First-principles data

r²SCAN+rVV10 gives the reaction SiMe3Cl → SiMe3* + Cl* (dissociative adsorption) on clean buckled-dimer Si(100)-p(2×2) (slab model with a 1.18 nm² lateral cell) (remark: not checked against measurements) an adsorption energy before reaction (negative if bound) of -0.68 eV, a reaction energy (from the separated reactants to the product) of -2.25 eV and a reaction energy (from the separated reactants to the product, at the best site found) of -2.34 eV.
ωB97M-V//r²SCAN+rVV10 predicts that the reaction Ru(chd)(CO)3 → Ru(chd)(CO)2* + CO (neutral ligand's displacement; chd = 1,3-cyclohexadiene) on α-cristobalite SiO2(101) with 4.9 single silanols per nm² (1.63 nm² cell) (remark: not checked against measurements) has an adsorption energy before reaction (negative if bound) of -0.66 eV, a reaction energy (from the separated reactants to the separated products) of 0.64 eV, a reaction energy (from the separated reactants to the separated products, at the best site found) of 0.50 eV, a reaction energy (from the separated reactants to the adsorbed products, before desorption) of 0.44 eV and a desorption energy of the gaseous product of 0.20 eV.
RPBE//r²SCAN+rVV10 predicts that the reaction Ge-H* + AlMe3 → Ge-AlMe2* + CH4 (ligand exchange on a hydrogen-ended surface) on Ge(100)-(2×1), with one H on each dimer atom (1.28 nm² cell) (remark: not checked against measurements) has an adsorption energy before reaction (negative if bound) of 0.29 eV, a reaction energy (from the separated reactants to the separated products) of -0.67 eV, a reaction energy (from the separated reactants to the adsorbed products, before desorption) of -0.46 eV and a desorption energy of the gaseous product of -0.22 eV.
RPBE//r²SCAN+rVV10 predicts that the reaction SiCl2(g) + Cl* → SiCl3* (insertion in a surface bond) at a surface Ge atom next to Si on Cl-covered Si(001)-2×1 (slab model with a 2.36 nm² lateral cell) (remark: not checked against measurements) has an adsorption energy before reaction (negative if bound) of 0.15 eV and a reaction energy (from the separated reactants to the product) of -0.64 eV.
HSE06-D3(BJ)//r²SCAN+rVV10 with a ωB97M-V cluster correction predicts that the etch step (*N)2(*NH)Si(SH) + H2O(g) → (*N)2Si(OH)(SH)···*NH2 (H2O adding across the Si-N back bond (to *NH)) on β-Si₃N₄(0001) slab capped with 6.0 NH₂/nm² and 6.0 NH/nm² (simulation box with 1.50 nm² in-plane area) (remark: not checked against measurements) has an adsorption energy before reaction (negative if bound) of -0.40 eV and a reaction energy (from the separated reactants to the product) of 0.79 eV.
ωB97M-V//r²SCAN+rVV10 with a CCSD(T) cluster correction predicts that the reaction NH2(g) + H* → NH3(g) (abstraction by a radical) at a surface Si atom at a step's edge on H-covered 4H-SiC(000-1) surface with steps one bilayer high (slab model with a 2.62 nm² lateral cell) (remark: not checked against measurements) has an adsorption energy before reaction (negative if bound) of -0.17 eV, a reaction energy (from the separated reactants to the separated products) of -0.84 eV, a reaction energy (from the separated reactants to the adsorbed products, before desorption) of -1.08 eV and a desorption energy of the gaseous product of 0.24 eV.
HSE06-D3(BJ)//r²SCAN+rVV10 predicts that the ligand transfer F* + GeCl4 → Cl* + GeFCl3, which hands Cl to a top Al atom (originally bonded to 5 F) on five-coordinate site of α-AlF₃(01-12) (periodic surface cell, 1.92 nm² in area) (remark: not checked against measurements) has an adsorption energy before reaction (negative if bound) of -0.66 eV and a reaction energy (from the separated reactants to the adsorbed products, before desorption) of -0.28 eV.